## Ag [Fm-3m, #225], In-Mn complex formed by replacing two Ag atoms with one In and one Mn, 108-site supercell, pair separation 5.05 Å, lattice-site separation 5.03 Å, 2 common host neighbors
r2SCAN results
remark: this method missed its lab check on indium's pairs in Cu and Ag
binding energy (positive if they attract): 0.006 eV

## one Na atom on a suspended 1H-MoS2 monolayer having a single upper-face S vacancy, with 6% biaxial tensile strain
RPBE on r2SCAN+rVV10 geometries results
remark: the same calculation in r2SCAN+rVV10 missed its lab check
binding energy (at its deepest site, against the free atom, positive if bound): 2.34 eV
energy relative to the free atom (at the transition state for passing through): 1.34 eV
energy relative to an adatom on the pristine sheet (at its deepest site): -0.61 eV
energy relative to an adatom on the pristine sheet (at the transition state for passing through): 3.07 eV

## Cu [Fm-3m, #225], Co-S complex formed by replacing two Cu atoms with one Co and one S, 108-site supercell, pair separation 2.36 Å, lattice-site separation 2.53 Å, 4 common host neighbors
r2SCAN results
remark: this method missed its lab check on indium's pairs in Cu and Ag; a lower filling of the d orbitals may be missing
binding energy (positive if they attract): 0.027 eV

## Ru [P63/mmc, #194], defect pair of silicon and off-center chlorine, each replacing one ruthenium atom,, 3.70 Å pair in a 96-site cell, parent sites 4.27 Å apart, 3 host atoms common to both first shells, Cl–Ru coordination number 3
r2SCAN results
remark: this method missed its lab check on indium's pairs in Cu and Ag; may include binding to the vacancy beside Cl; the interaction reaches far, so further shells and periodic images may matter
binding energy (positive if they attract): -0.131 eV